Simulation summary

[HSE06-D3(BJ)//r²SCAN+rVV10] O-Co(CO)2*-modified a-SiO2 (4.1 OH per square nanometre), the chemisorbed product of O-H* + CoCp(CO)2 → O-Co(CO)2* + CpH, reaction Co(CO)2* + H2 → CoH(CO)2* + H* (with that H on an atom that held the fragment), 1.45 nm² cell (remark: not checked against measurements; one patch of a glass that a learned potential made; other bonds change too; the precursor's own reaction is doubtful; the slab has a lower form): energy of the adsorbed products relative to the separated reactants = 0.19 eV
[transition-state theory on optB88-vdW//r²SCAN+rVV10] clean W(110) surface, reaction Mo(NtBu)2(NMe2)2 → Mo(NtBu)2(NMe2)* + NMe2* (Mo(NtBu)2(NMe2)2 = bis(tert-butylimido)bis(dimethylamido)molybdenum) at a full inhibitor layer of aniline (bound by aniline → C6H6N* + ½ H2; 2.7 per nm²), less one molecule per cell,, 1.48 nm² cell, gas at 10 Pa (remark: not checked against measurements; an unconfirmed saddle; with estimated vibrations): log10 of the rate constant from the adsorbed state in s⁻¹ at 250 °C = -1.0
[transition-state theory on ωB97M-V//r²SCAN+rVV10] a-HfO2 (6.7 OH/nm²), reaction O-H* + HfCl4 → O-HfCl3* + HCl at a full inhibitor layer of 1,2-ethanedithiol (bound by ethanedithiol + OH* → C2H5S2* + H2O; 3.3 per nm²), 1.19 nm² cell, gas at 10 Pa (remark: not checked against measurements; an unconfirmed saddle; one patch of a glass that a learned potential made; the separated products may be too high; with estimated vibrations): base-10 logarithm of the per-site net rate in s⁻¹ at 150 °C, assuming no competing reactions = -0.7, base-10 logarithm of the per-site net rate in s⁻¹ at 250 °C, assuming no competing reactions = -0.1, base-10 logarithm of the per-site net rate in s⁻¹ at 350 °C, assuming no competing reactions = -0.3
[r²SCAN+rVV10] clean TiN (100) facet, reaction C4H11O3Si* + H2 → Si(nBu)(OH)3 + H* at a full inhibitor layer of butyltrihydroxysilane (bound by Si(nBu)(OH)3 → SiC4H11O3* + ½ H2; 5.6 per nm²), 1.78 nm² cell (remark: this method missed its lab check on layers' densities and losses): energy of the adsorbed products relative to the separated reactants = 2.44 eV, energy of the separated products relative to the separated reactants = 3.18 eV, byproduct desorption energy, E_des = 0.73 eV